At the PBEsol level, Cu4Ni2Sn3Sb3 (R32, rhombohedral) shows a mean atomic volume of 18 A^3/atom.